DFT results

CoO4SrY (I4mm) by r2SCAN+U -> longitudinal piezoelectric e constant maximised over direction 0.61 C m⁻², piezoelectric coefficient d33 maximized over crystal orientation 2.5 pC/N, highest shear-mode piezoelectric charge coefficient 6.2 pC/N, absolute value of the hydrostatic piezoelectric charge coefficient 0.1 pC/N, max. longitudinal piezo voltage constant g 20.7 mV m/N, max. thickness-mode k² 0.9 %
F4MgNi (I41md) by r2SCAN+U and HSE06 -> longitudinal piezoelectric e constant maximised over direction 0.00 C m⁻², piezoelectric coefficient d33 maximized over crystal orientation 0.0 pC/N, highest shear-mode piezoelectric charge coefficient 0.2 pC/N, absolute value of the hydrostatic piezoelectric charge coefficient 0.1 pC/N, max. longitudinal piezo voltage constant g 1.0 mV m/N, max. thickness-mode k² 0.0 %
InSe3Y (R3m) by r2SCAN+rVV10 and r2SCAN -> longitudinal piezoelectric e constant maximised over direction 0.80 C m⁻², piezoelectric coefficient d33 maximized over crystal orientation 17.8 pC/N, highest shear-mode piezoelectric charge coefficient 17.0 pC/N, absolute value of the hydrostatic piezoelectric charge coefficient 13.8 pC/N, max. longitudinal piezo voltage constant g 201 mV m/N, max. thickness-mode k² 14.8 %
La2Bi2Ti3O12 (Fmm2) by r²SCAN -> longitudinal piezoelectric e constant maximised over direction 5.63 C m⁻², piezoelectric coefficient d33 maximized over crystal orientation 28.6 pC/N, absolute value of the hydrostatic piezoelectric charge coefficient 26.0 pC/N, max. longitudinal piezo voltage constant g 20.0 mV m/N, max. thickness-mode k² 10.4 %
AsBiOSr4 (I4mm) by r2SCAN+rVV10 and r2SCAN -> longitudinal piezoelectric e constant maximised over direction 0.59 C m⁻², piezoelectric coefficient d33 maximized over crystal orientation 9.3 pC/N, highest shear-mode piezoelectric charge coefficient 9.2 pC/N, absolute value of the hydrostatic piezoelectric charge coefficient 4.4 pC/N, max. longitudinal piezo voltage constant g 72.1 mV m/N, max. thickness-mode k² 3.6 %
Cu3Sb4Y3 (I-43d) by r²SCAN -> longitudinal piezoelectric e constant maximised over direction 0.86 C m⁻², piezoelectric coefficient d33 maximized over crystal orientation 8.0 pC/N, highest shear-mode piezoelectric charge coefficient 13.8 pC/N, absolute value of the hydrostatic piezoelectric charge coefficient 0.0 pC/N, max. longitudinal piezo voltage constant g 28.5 mV m/N, max. thickness-mode k² 1.7 %
BaNNbO2 (P4mm) by r²SCAN -> longitudinal piezoelectric e constant maximised over direction 2.83 C m⁻², piezoelectric coefficient d33 maximized over crystal orientation 62.2 pC/N, highest shear-mode piezoelectric charge coefficient 52.8 pC/N, absolute value of the hydrostatic piezoelectric charge coefficient 38.7 pC/N, max. longitudinal piezo voltage constant g 208 mV m/N, max. thickness-mode k² 42.6 %
CFLaO3 (P-62m) by r²SCAN -> longitudinal piezoelectric e constant maximised over direction 0.80 C m⁻², piezoelectric coefficient d33 maximized over crystal orientation 11.7 pC/N, highest shear-mode piezoelectric charge coefficient 23.3 pC/N, absolute value of the hydrostatic piezoelectric charge coefficient 0.0 pC/N, max. longitudinal piezo voltage constant g 89.4 mV m/N, max. thickness-mode k² 3.4 %
La3MgAlSe7 (P63) by r2SCAN+rVV10 and r2SCAN -> longitudinal piezoelectric e constant maximised over direction 1.48 C m⁻², piezoelectric coefficient d33 maximized over crystal orientation 57.5 pC/N, highest shear-mode piezoelectric charge coefficient 62.1 pC/N, absolute value of the hydrostatic piezoelectric charge coefficient 12.7 pC/N, max. longitudinal piezo voltage constant g 219 mV m/N, max. thickness-mode k² 18.0 %
beta-AgO3V (Cm) by r²SCAN -> longitudinal piezoelectric e constant maximised over direction 0.24 C m⁻², absolute value of the hydrostatic piezoelectric charge coefficient 0.7 pC/N, max. thickness-mode k² 0.2 %
Zr2Pt2AlBi (I-42d) by r²SCAN -> longitudinal piezoelectric e constant maximised over direction 0.04 C m⁻², piezoelectric coefficient d33 maximized over crystal orientation 0.3 pC/N, highest shear-mode piezoelectric charge coefficient 1.0 pC/N, absolute value of the hydrostatic piezoelectric charge coefficient 0.0 pC/N, max. longitudinal piezo voltage constant g 1.5 mV m/N, max. thickness-mode k² 0.0 %
AgInSnTe4 (I-4) by r2SCAN+rVV10 and r2SCAN -> longitudinal piezoelectric e constant maximised over direction 0.20 C m⁻², piezoelectric coefficient d33 maximized over crystal orientation 5.7 pC/N, highest shear-mode piezoelectric charge coefficient 13.4 pC/N, absolute value of the hydrostatic piezoelectric charge coefficient 0.0 pC/N, max. longitudinal piezo voltage constant g 47.7 mV m/N, max. thickness-mode k² 0.6 %
ordered W0.75Mo0.25Se2 (P-6m2) by r2SCAN+rVV10 and r2SCAN -> longitudinal piezoelectric e constant maximised over direction 0.04 C m⁻², piezoelectric coefficient d33 maximized over crystal orientation 0.3 pC/N, highest shear-mode piezoelectric charge coefficient 0.6 pC/N, absolute value of the hydrostatic piezoelectric charge coefficient 0.0 pC/N, max. longitudinal piezo voltage constant g 2.1 mV m/N, max. thickness-mode k² 0.0 %
BeCdSe2 (Cm) by r²SCAN -> longitudinal piezoelectric e constant maximised over direction 0.16 C m⁻², piezoelectric coefficient d33 maximized over crystal orientation 1.9 pC/N, highest shear-mode piezoelectric charge coefficient 3.2 pC/N, absolute value of the hydrostatic piezoelectric charge coefficient 0.8 pC/N, max. longitudinal piezo voltage constant g 22.6 mV m/N, max. thickness-mode k² 0.3 %
ordered LiTa0.75Nb0.25O3 (R3) by r²SCAN -> longitudinal piezoelectric e constant maximised over direction 4.28 C m⁻², piezoelectric coefficient d33 maximized over crystal orientation 23.4 pC/N, highest shear-mode piezoelectric charge coefficient 46.6 pC/N, absolute value of the hydrostatic piezoelectric charge coefficient 4.4 pC/N, max. longitudinal piezo voltage constant g 49.2 mV m/N, max. thickness-mode k² 18.5 %
AsBaCaMgSb (Cmc21) by r2SCAN+rVV10 and r2SCAN -> longitudinal piezoelectric e constant maximised over direction 0.27 C m⁻², piezoelectric coefficient d33 maximized over crystal orientation 5.1 pC/N, highest shear-mode piezoelectric charge coefficient 9.8 pC/N, absolute value of the hydrostatic piezoelectric charge coefficient 1.5 pC/N, max. longitudinal piezo voltage constant g 34.0 mV m/N, max. thickness-mode k² 0.7 %
Mg3Se2Te (Cc) by r2SCAN+rVV10 and r2SCAN -> longitudinal piezoelectric e constant maximised over direction 0.25 C m⁻², piezoelectric coefficient d33 maximized over crystal orientation 5.3 pC/N, highest shear-mode piezoelectric charge coefficient 9.3 pC/N, absolute value of the hydrostatic piezoelectric charge coefficient 0.1 pC/N, max. longitudinal piezo voltage constant g 84.3 mV m/N, max. thickness-mode k² 1.3 %
Ga7S10 (R32) by r²SCAN -> longitudinal piezoelectric e constant maximised over direction 0.06 C m⁻², piezoelectric coefficient d33 maximized over crystal orientation 1.4 pC/N, highest shear-mode piezoelectric charge coefficient 3.2 pC/N, absolute value of the hydrostatic piezoelectric charge coefficient 0.0 pC/N, max. longitudinal piezo voltage constant g 20.8 mV m/N, max. thickness-mode k² 0.1 %
Mg3HgS4 (Pmn21) by r²SCAN -> longitudinal piezoelectric e constant maximised over direction 0.50 C m⁻², piezoelectric coefficient d33 maximized over crystal orientation 9.9 pC/N, highest shear-mode piezoelectric charge coefficient 14.7 pC/N, absolute value of the hydrostatic piezoelectric charge coefficient 0.3 pC/N, max. longitudinal piezo voltage constant g 116 mV m/N, max. thickness-mode k² 3.4 %
Te5Zr (Cm) by r2SCAN+rVV10 and r2SCAN -> longitudinal piezoelectric e constant maximised over direction 2.41 C m⁻², piezoelectric coefficient d33 maximized over crystal orientation 52.0 pC/N, highest shear-mode piezoelectric charge coefficient 120 pC/N, absolute value of the hydrostatic piezoelectric charge coefficient 18.7 pC/N, max. longitudinal piezo voltage constant g 86.2 mV m/N, max. thickness-mode k² 6.8 %
ordered CuGa0.5Al0.5SeS (C2) by r²SCAN -> longitudinal piezoelectric e constant maximised over direction 0.07 C m⁻², piezoelectric coefficient d33 maximized over crystal orientation 0.8 pC/N, highest shear-mode piezoelectric charge coefficient 1.6 pC/N, absolute value of the hydrostatic piezoelectric charge coefficient 0.1 pC/N, max. longitudinal piezo voltage constant g 9.9 mV m/N, max. thickness-mode k² 0.0 %
Ag2CaS4Sn (I-42m) by r2SCAN+rVV10 and r2SCAN -> longitudinal piezoelectric e constant maximised over direction 0.45 C m⁻², piezoelectric coefficient d33 maximized over crystal orientation 18.9 pC/N, highest shear-mode piezoelectric charge coefficient 53.1 pC/N, absolute value of the hydrostatic piezoelectric charge coefficient 0.0 pC/N, max. longitudinal piezo voltage constant g 209 mV m/N, max. thickness-mode k² 3.7 %
AgBS2 (R3c) by r²SCAN -> longitudinal piezoelectric e constant maximised over direction 0.12 C m⁻², piezoelectric coefficient d33 maximized over crystal orientation 10.0 pC/N, highest shear-mode piezoelectric charge coefficient 12.0 pC/N, absolute value of the hydrostatic piezoelectric charge coefficient 4.3 pC/N, max. longitudinal piezo voltage constant g 222 mV m/N, max. thickness-mode k² 1.2 %
Al2As3In (Cc) by r2SCAN+rVV10 and r2SCAN -> longitudinal piezoelectric e constant maximised over direction 0.04 C m⁻², piezoelectric coefficient d33 maximized over crystal orientation 0.4 pC/N, highest shear-mode piezoelectric charge coefficient 0.6 pC/N, absolute value of the hydrostatic piezoelectric charge coefficient 0.0 pC/N, max. longitudinal piezo voltage constant g 3.7 mV m/N, max. thickness-mode k² 0.0 %